First-principles data

bare SrO-terminated tetragonal SrTiO$_{3}$(001), etch step SOCl2(g) → Cl (on 4 Sr) + SOCl (on 1 O and 3 Sr), with the surface's Ti-O, Sr-O, Sr-O and Sr-O parted (SOCl2 breaking its S-Cl bond), 1.21 nm² slab cell / ωB97M-V//r²SCAN+rVV10 (remark: not checked against measurements) / E(product) − E(separated reactants): -5.25 eV
α-Al$_{2}$O$_{3}$ in #167, La$_\text{Al}$-Y$_\text{Al}$, charge -1, spin 1/2, about C1 symmetry, nucleus: O with 3 Al at 1.80 to 2.00 Å and 1 La at 2.43 Å, 3.09 Å from the atom with the most spin / r²SCAN on HSE06 geometries (remark: in a test radical the isotropic part was over 25% off the all-electron value) / ¹⁷O Fermi contact term: -57.8 MHz / axial component of the ¹⁷O hyperfine tensor, (A∥ − A$_{iso}$)/2: -3.63 MHz
amorphous In-Ga-Zn oxide (In:Ga:Zn = 3:1:1), O atom (of a hydroxyl; neighbours In at 2.18 Å (which has 6 O), In at 2.21 Å (6 O), In at 2.44 Å (6 O); H at 0.994 Å; 0.99 Å from the defect) at interstitial H (charge +1; as a hydroxyl; nearest metals Zn at 2.2 Å, In at 2.4 Å, In at 2.6 Å, Ga at 2.6 Å and In at 2.9 Å) / HSE06 on r²SCAN geometries (remark: such values missed their lab check; a learned potential made the glass) / C_Q(¹⁷O): 5.46 MHz / asymmetry η$_{Q}$ of the quadrupole coupling tensor: 0.65
reaction Ru(dmbd)(CO)2* → Ru(dmbd)(CO)* + CO* on Ru(10-15), dmbd: 2,3-dimethylbutadiene / harmonic transition-state theory on rev-vdW-DF2 (remark: this method missed its lab check on barriers; the path may not begin at the reactant's pose; no saddle, as the path falls straight to the products) / log10 of the backward rate constant in site⁻¹ s⁻¹ at 300 °C and unit coverages: 12.7
one H atom on suspended single-layer 1H-MoS$_{2}$ with one upper-face S replaced by O / HSE06-D3(BJ) on r²SCAN+rVV10 geometries (remark: r2SCAN+rVV10 missed the one such barrier measured; the atom probably desorbs more easily than it passes; partly strain, at r2SCAN+rVV10's lattice constant) / barrier for passage through the layer for an atom arriving from above, measured from where it lands: 1.67 eV / penetration barrier from the lower side, relative to the initially adsorbed state: 0.97 eV
Y$_{3}$Al$_{5}$O$_{12}$ garnet, Re$_\text{Al}$ defect, Wyckoff 16a site, 6-fold coordinated by O, mean neighbour distance 1.92 Å / r2SCAN meta-GGA (remark: the spin is unsure) / number of unpaired electrons (q = +4): 0.0 / number of unpaired electrons (q = +3): 1 / number of unpaired electrons (q = +2): 2 / number of unpaired electrons (q = +1): 3 / number of unpaired electrons (q = 0): 2 / number of unpaired electrons (q = -1): 1
silicon (001) (clean, 2x1 reconstruction), band of the scissor of AsH2 bonded to Si (one mode per cell) at the reacting site after the step AsH3(g) → AsH2* + H* (at the two atoms of one dimer (bare Si and bare Si)), 2.4 nm² per periodic cell / r²SCAN+rVV10 (remark: not checked against measurements; the product may have lower forms) / IR intensity per cell from the dynamic dipole normal to the surface: 0.5 km/mol
SiH2I2 adsorbed on Si-terminated MnP-type RhSi(011) (axes b < a < c) precovered with 8.2 I per nm², 1.58 nm² cell / rev-vdW-DF2 / iodine–silicon bond length in the adsorbate: 2.46 Å / silicon–hydrogen bond length in the adsorbate: 1.49 Å